Crystal  Symmetry  Case  Method  Substitution energy [eV]
CsNa2H3  Immm  Ca_Na center, 1 out of 18  DFT (PBEsol)  0.36